DFT results

Task: estimate the r2SCAN+rVV10 result for the band of the Si-N stretch of NH2 bonded to Si (mixed with the motion of the slab's own bonds; one mode per cell) at the reacting site after the step NH3(g) → NH2* + H* (at two bonded surface atoms (bare Si and bare Si)) on H/Si(110) (H-capped everywhere but the reacting site) (simulation cell of 1.3 nm²) (remark: the product may have lower forms).
Answer: mean internuclear distance r of the bonds taking part in the stretch 1.730 Å, axial component of the bond's Cartesian interatomic force constant 21.3 eV/Å² and relative contribution of the named vibration to the band 80 %

Q: What does r2SCAN+rVV10 give for the band of the Si-O stretch of OH bonded to Si (mixed with the motion of the slab's own bonds; the higher in wavenumber of 2 such; 2 modes per cell) at the reacting site before the step O-H* + O-Hf(C5H5)(NMe2)2* → (O)2Hf(C5H5)(NMe2)* + HNMe2 (earlier: HfCp(NMe2)3 binds at O-H and loses NMe2 as HNMe2) on amorphous SiO2 with 4.1 OH/nm² (simulation cell of 1.5 nm²) (remark: one small patch, and a learned potential made the glass)?
A: The mean internuclear distance r of the bonds taking part in the stretch is 1.601 Å, the axial component of the bond's Cartesian interatomic force constant is 30.5 eV/Å² and the relative contribution of the named vibration to the band is 62 %.